Computed values

LaB₂C₂ (space group P4/mbm) by r2SCAN => G 120 GPa, E-modulus 292 GPa
rock salt strontium oxide (space group Fm-3m) by r²SCANh => theoretical smallest direct band-gap energy Eg,dir 4.69 eV, D_calc 5.03 g/cc; vs measured: smallest direct gap 5.79 eV (NaCl type, single crystal, 2 K, direct gap at X point), density 5.1 g/cm³ (rock-salt)